Compound, Space group, System, Method, Remark, Result
diamond cubic Si, Fd-3m, interstitial F, r2SCAN with HSE06 band edges, a lower state may be missing, upper limit of the stable charge-state range 1 e; minimum stable charge q_min -1 e
a-In–Ga–Zn–O with cation ratio In:Ga:Zn = 1:1:2, -, "O atom (bonded to 1 Ga and 2 Zn; 2.77 Å from the defect) at interstitial H (charge -1; as H on metal; nearest metals Zn at 1.7 Å, Zn at 1.7 Å, Zn at 2.7 Å, In at 2.9 Å and Zn at 3.0 Å)", HSE06 on r2SCAN geometries, such values missed their lab check; a learned potential made the glass; usually not the lowest form at this charge, nuclear quadrupole coupling constant C_Q of ¹⁷O 4.63 MHz
zinc blende GeSi, -, "Be_Ge center, modeled as ordered, charge state q = -2", r2SCAN, -, radial distance R of the 4 nearest Si atoms from Be 2.21 angstrom; force constant k of the Be–Si stretch (4 nearest Si atoms) 5.7 eV/Å²
MoOCl₄* → MoOCl₃* + Cl* on the Mo/N-terminated β-Mo₂N(001) surface, -, -, rev-vdW-DF2, this method missed its lab check; it probably has a faster way to split, barrier height from the adsorbed reactant to the transition state 0.13 eV; apparent activation energy relative to the gas-phase reactant -6.16 eV